Calculated properties

AlB2-type VB2 (P6/mmm) / BLYP / lowest optical phonon at the zone centre (negative if imaginary): 412.4 cm⁻¹
Li2MgTa2O7 (I4/mmm, tetragonal) / GGA-PBEsol / lowest optical phonon at the zone centre (negative if imaginary): -210.9 cm⁻¹ / mean electronic relative permittivity: 4.634 / long-wavelength refractive index (mean over directions): 2.153 / birefringence (extraordinary less ordinary index): -0.083
indium(II) sulfide (InS), ultrathin sheet, in the unit cell of InSe / PET-OMat-S (machine-learned potential) / lowest optical phonon at the zone centre (negative if imaginary): 41.81 cm⁻¹
ordered Ge0.5Si0.5C (P3m1, trigonal), (0001) in-plane biaxial strain of +2%, no out-of-plane cell relaxation / GGA-PBEsol / lowest optical phonon at the zone centre (negative if imaginary): 132.5 cm⁻¹ / mean electronic relative permittivity: 7.745
C15 TaV2 (Fd-3m, cubic) / GGA-PBEsol / lowest optical phonon at the zone centre (negative if imaginary): 155.4 cm⁻¹
WMoSe4, sheet, +4% biaxial strain in its plane / GGA-PBE / lowest optical phonon at the zone centre (negative if imaginary): 92.23 cm⁻¹
MnCuZnAl (P4mm, tetragonal) / PET-OMat-S (machine-learned potential) / lowest optical phonon at the zone centre (negative if imaginary): 58.01 cm⁻¹
8H-ZnS (P63mc), -4.5% biaxial strain in the (0001) plane / GGA-PBEsol / lowest optical phonon at the zone centre (negative if imaginary): 27.84 cm⁻¹ / mean electronic relative permittivity: 6.143 / long-wavelength refractive index (mean over directions): 2.478 / birefringence (extraordinary less ordinary index): 0.099; vs measured: unstrained ZnS (phase not stated): electronic permittivity 5.13 (single crystal, square of refractive index extrapolated to long wavelength, prism refraction), refractive index 2.36 (at 600 nm); unstrained ZnS (wurtzite, P63mc): size of the birefringence 0.004 (single crystal, at 1400 nm)
hafnium(IV) telluride (HfTe2), ultrathin sheet, +2% in-plane biaxial strain / GGA-PBE / lowest optical phonon at the zone centre (negative if imaginary): 80.51 cm⁻¹
ordered Sc0.5In0.5N (R-3m, rhombohedral), uniaxial [1-100] strain of +2.4%, laterally clamped / GGA-PBE / lowest optical phonon at the zone centre (negative if imaginary): 110.1 cm⁻¹ / mean electronic relative permittivity: 9.476
BaGaGeH (P3m1, trigonal), +4.5% equibiaxial strain in (11-20) / PET-OMat-S (machine-learned potential) / lowest optical phonon at the zone centre (negative if imaginary): 79.37 cm⁻¹
MgZnSi2O6 (R3, rhombohedral) / SevenNet-l3i5 (machine-learned potential) / lowest optical phonon at the zone centre (negative if imaginary): 152.7 cm⁻¹
Sr2ScTaO6 (Amm2, orthorhombic) / MACE-MPA-0 (machine-learned potential) / lowest optical phonon at the zone centre (negative if imaginary): 53.53 cm⁻¹
LaRh3B (Pm-3m), +2.25% uniaxial strain along [001], other dimensions held / MACE-MPA-0 (machine-learned potential) / lowest optical phonon at the zone centre (negative if imaginary): 91.64 cm⁻¹
In3GaAl2N6 (Cm, monoclinic) / PET-OMat-S (machine-learned potential) / lowest optical phonon at the zone centre (negative if imaginary): 88.31 cm⁻¹
TaTiN2 (P-6, hexagonal) / PET-OMat-S (machine-learned potential) / lowest optical phonon at the zone centre (negative if imaginary): 149.6 cm⁻¹